Simulation summary

When Ag1 C1 F1 Hg1 O3 (P1, no. 1) is calculated with r²SCAN, the energy relative to competing phases is 48 meV/atom.
When Cl12 Sr1 Ta2 (P4/nbm, no. 125) is calculated with HSE, the computed direct band gap is 3.47 eV and the computed band gap including spin-orbit coupling is 3.45 eV.
When Li2CaSiO4 (lithium calcium orthosilicate) (Pmn21, no. 31) is calculated with r²SCAN, of the electrons alone, at long wavelengths, the index of refraction (n) is 1.678 and the refractive index anisotropy (Δn) is 0.011.
When Li3 Sb2 Y1 (P-3m1, no. 164) is calculated with r²SCAN, the average volume per atom is 21.4 Å3/atom.
We ran r²SCAN+rVV10 on Ag1 F4 O2 Re1 (P-421m, no. 113) and found that its average volume per atom is 14.6 Å3/atom.
When Be1 H1 I1 (Cmc21, no. 36) is calculated with r²SCAN+rVV10, the ρ_calc is 3.80 g/cm³, the energy relative to competing phases is -12 meV/atom and the crystal binding energy relative to isolated atoms is 2.94 eV atom⁻¹.
We ran r²SCAN on In1 Mg1 Sn4 (Pmmm, no. 47) and found that its bandwidth of hyperbolic dispersion is 0.00 eV, its chroma is 1, its L* is 92, its a* (CIE 1976 L*a*b*) is 0.00, its CIELAB yellow-blue coordinate b* is -1 and its lowest plasma energy ħω_p over all polarisations is 7.41 eV.
We ran r²SCAN on Lu1 O6 Sb1 Sr2 (Fm-3m, no. 225) and found that its optical dielectric constant is 3.74, its lowest optical phonon frequency ω_opt(Γ) is -163 cm⁻¹ and its maximum phonon frequency ω_max at Γ (with NAC) is 821 cm⁻¹.